Simulation summary

hybrid DFT (HSE06) run on monoclinic HfO2 (P21/c), La on Hf's site next to Zr on Hf's site, charge +1, spin 1, about C1 symmetry, nucleus: La with 7 O at 2.31 to 2.42 Å, part of the defect, 2.34 Å from the atom with the most spin (remark: the isotropic part lacks core polarization) finished: smallest-magnitude principal value of the ¹³⁹La hyperfine tensor = 59.2 MHz, ¹³⁹La A-tensor principal component (intermediate in magnitude) = 97.5 MHz, largest-magnitude principal value of the ¹³⁹La hyperfine tensor = 124 MHz
hybrid DFT (HSE06) run on hexagonal La₂O₃, Hf replacing La complexed with a La monovacancy, charge -1, spin 1/2, about C1 symmetry, nucleus: La with 7 O at 2.38 to 2.79 Å, 2.57 Å from the atom with the most spin (remark: this charge is never the stable one; not fully relaxed; the isotropic part lacks core polarization) finished: smallest-magnitude principal value of the ¹³⁹La hyperfine tensor = -8.97 MHz, ¹³⁹La A-tensor principal component (intermediate in magnitude) = -11.8 MHz, largest-magnitude principal value of the ¹³⁹La hyperfine tensor = -14.1 MHz
hybrid DFT (HSE06) run on ZrSiO₄ (I4₁/amd), La replacing Zr complexed with interstitial H, charge -1, spin 1/2, about C1 symmetry, nucleus: La with 8 O at 2.31 to 2.57 Å, part of the defect, 3.74 Å from the atom with the most spin (remark: hardly checked against measurements for such a metal; this charge is never the stable one; the isotropic part lacks core polarization) finished: smallest-magnitude principal value of the ¹³⁹La hyperfine tensor = 0.00 MHz, ¹³⁹La A-tensor principal component (intermediate in magnitude) = -0.85 MHz, largest-magnitude principal value of the ¹³⁹La hyperfine tensor = -1.01 MHz
hybrid DFT (HSE06) run on ordered Hf₀.₅Zr₀.₅O₂ (Pc), La replacing Zr complexed with N replacing O, polar orthorhombic phase, Hf and Zr in alternate (001) planes, charge +1, spin 1/2, on the O site with 2 Hf and 2 Zr at a mean 2.19 Å, about C1 symmetry, nucleus: La with 7 O at 2.26 to 2.73 Å and 1 N at 2.67 Å, part of the defect, 2.67 Å from the atom with the most spin (remark: the isotropic part lacks core polarization) finished: smallest-magnitude principal value of the ¹³⁹La hyperfine tensor = -4.19 MHz, ¹³⁹La A-tensor principal component (intermediate in magnitude) = -8.91 MHz, largest-magnitude principal value of the ¹³⁹La hyperfine tensor = -14.0 MHz